{"compound": "isolated Al_ad on Au(111) (biaxial tension, ε = 1.5%)", "method": "r2SCAN+rVV10", "energy in the hcp hollow less that in the fcc hollow [eV]": -0.002}